DFT results

We ran PBEsol on rescaled r²SCAN geometries on the Ta_Cu + H_i defect complex in cubic Cu (space group Fm-3m, no. 225) (108-site supercell, pair separation 3.21 Å, 3 common host neighbors, H coordinated by 6 Cu) (remark: not checked against measurements) and found that its binding energy (positive if they attract) is -0.141 eV.